{"compound": "amorphous HfO2 with 6.7×10¹⁴ OH/cm²", "system": "reaction O-H* + Y(MeCp)3 → O-Y(MeCp)2* + MeCpH (Y(MeCp)3 = tris(methylcyclopentadienyl)yttrium) at a full inhibitor layer of butanethiol (bound by BuSH + OH* → C4H9S* + H2O; 3.3 per nm²), less one molecule per cell,, surface cell area 1.19 nm²", "method": "ωB97M-V//r2SCAN+rVV10", "remark": "not checked against measurements; an unconfirmed saddle; one patch of a glass that a learned potential made", "ΔE‡ relative to the separated reactants [eV]": -0.64, "activation energy from the adsorbed state [eV]": 0.99, "shift of the transition-state energy by the inhibitor, inhibited less uninhibited surface, each at its best site [eV]": 0.10}
{"compound": "methyl-terminated amorphous SiO2 with residual OH (2.8 Si-CH3 and 1.4 OH per nm²), a model of SiOCH", "system": "reaction Co(CO)3(NO) → Co(CO)2(NO)* + CO at a full inhibitor layer of (dimethylamino)trimethylsilane (bound by SiMe3(NMe2) + H* → SiC3H9* + C2H7N; 0.7 per nm²), surface cell area 1.45 nm²", "method": "ωB97M-V//r2SCAN+rVV10", "remark": "not checked against measurements; from a constrained structure, not a true saddle; its electronic state is in doubt; one patch of a glass that a learned potential made; the slab may have a lower form", "ΔE‡ relative to the separated reactants [eV]": 0.50, "activation energy from the adsorbed state [eV]": 1.08, "shift of the transition-state energy by the inhibitor, inhibited less uninhibited surface, each at its best site [eV]": -0.27}
{"compound": "clean TiN(100) surface", "system": "reaction Ru(EtCp)2 → C14H17Ru* + H* (by C-H scission, on the surface's metal atoms; Ru(EtCp)2 = bis(ethylcyclopentadienyl)ruthenium) at a full inhibitor layer of p-toluidine (bound by toluidine → C7H8N* + ½ H2; 5.6 per nm²), less one molecule per cell,, surface cell area 1.78 nm²", "method": "rev-vdW-DF2//r2SCAN+rVV10", "remark": "not checked against measurements; from a constrained structure, not a true saddle", "ΔE‡ relative to the separated reactants [eV]": 3.70, "activation energy from the adsorbed state [eV]": 4.35, "shift of the transition-state energy by the inhibitor, inhibited less uninhibited surface, each at its best site [eV]": 3.22}
{"compound": "clean Ru(0001)", "system": "reaction C2H5S* → C2H5* + S* at a full inhibitor layer of diethyl sulfide (bound by Et2S → C2H5S* + C2H5*; 2.5 per nm²), surface cell area 1.57 nm²", "method": "transition-state theory on rev-vdW-DF2//r2SCAN+rVV10", "remark": "r2SCAN+rVV10 missed its lab check on layers' densities and losses; the loss may only thin the layer; the product can fall back, so it assumes a further step that takes 1 s; the products may lie far above their lowest places; with estimated vibrations", "log10 of the net turnover frequency in s⁻¹ at 150 °C, neglecting competing reactions": 4.9, "log10 of the net turnover frequency in s⁻¹ at 250 °C, neglecting competing reactions": 3.9, "log10 of the net turnover frequency in s⁻¹ at 350 °C, neglecting competing reactions": 3.2, "log10 of the net turnover frequency in s⁻¹ at 450 °C, neglecting competing reactions": 2.8}
{"compound": "clean Cu(111)", "system": "reaction MoO2Cl2 → MoO2Cl* + Cl* at a full inhibitor layer of acetic acid (bound by AcOH → C2H3O2* + ½ H2; 6.7 per nm²), 1.48 nm² supercell, gas pressure 10 Pa", "method": "transition-state theory on rev-vdW-DF2//r2SCAN+rVV10", "remark": "not checked against measurements; from a constrained structure, not a true saddle; the inhibitors move aside, over an unknown barrier; the top may be a constrained point on the way into the layer; with estimated vibrations", "log10[k(400 °C)/s⁻¹] for the adsorbed precursor state reacting": 7.6, "log10 of the rate constant of the reverse reaction in s⁻¹ at 400 °C": 6.5}
{"compound": "(2×1) oxygen-covered Mo(110) surface (½ ML in threefold sites)", "system": "reaction [C6H6N]* + MoO2Cl2 → Cl* + [C6H6N]MoO2Cl at a full inhibitor layer of aniline (bound by aniline → C6H6N* + ½ H2; 3.9 per nm²), surface cell area 1.82 nm²", "method": "rev-vdW-DF2//r2SCAN+rVV10", "remark": "not checked against measurements; from a constrained structure, not a true saddle", "ΔE‡ relative to the separated reactants [eV]": 1.06, "activation energy from the adsorbed state [eV]": 1.51}
{"compound": "(2×1) oxygen-covered W(110) surface (½ ML in threefold sites)", "system": "reaction MoO2Cl2 → MoO2Cl* + Cl*, surface cell area 1.13 nm²", "method": "optB88-vdW//r2SCAN+rVV10", "remark": "r2SCAN+rVV10 missed its lab check on barriers; a bond of the adsorbed molecule is much longer than in the gas; a lower path may exist; a structure isn't fully relaxed; other bonds change too", "activation energy from the adsorbed state [eV]": 0.24}
{"compound": "clean Co(0001)", "system": "reaction CoCp2 → C10H9Co* + H* (by C-H scission; CoCp2 = bis(cyclopentadienyl)cobalt) at a full inhibitor layer of acetic acid (bound by AcOH → C2H3O2* + ½ H2; 6.8 per nm²), less one molecule per cell,, surface cell area 1.47 nm²", "method": "rev-vdW-DF2//r2SCAN+rVV10", "remark": "not checked against measurements; the inhibitors move aside, over an unknown barrier", "ΔE‡ relative to the separated reactants [eV]": 0.41, "shift of the transition-state energy by the inhibitor, inhibited less uninhibited surface, each at its best site [eV]": 1.46, "final-state energy with products adsorbed, relative to reactants at infinite separation [eV]": 0.09}
{"compound": "Si(110) surface with each topmost Si atom capped by one hydrogen atom", "system": "reaction Si-H* + MoCl5 → Si-MoCl4* + HCl, 1.25 nm² supercell, gas pressure 10 Pa", "method": "transition-state theory on optB88-vdW//r2SCAN+rVV10", "remark": "not checked against measurements", "−kB d ln k_des/d(1/T) of the gaseous product at 250 °C [eV]": 0.14, "log10 k_des (k_des in s⁻¹) for the gaseous product at 250 °C": 12.4}